Calculated properties

Q: What does r2SCAN+rVV10 give for LiMg6InO8 (space group I4/mmm, No. 139)?
A: The shear modulus G is 122 GPa and the Young's modulus (Y) is 293 GPa.